Simulation summary

With r2SCAN+rVV10, we obtain for the thortveitite-type Cd2As2O7 (110) surface (slab thickness = 16.4 Å) an ionization potential of 7.6 eV.
Calculations on a (010) film of Si2N2O (about 8 Å thick, with antimony in place of the outermost nitrogen) with r2SCAN+D3(BJ) yield an ionization potential of 4.4 eV.
With DFT (PBEsol), we obtain for the (11-20) surface of In3Ga2P2As3 (R3m) (6.2 Å film) an ionization potential of 5.1 eV.
With DFT (PBE), we obtain for the (100) surface of beta-Ga2O3 (C2/m) (11.9 Å film) an ionization potential of 7.0 eV.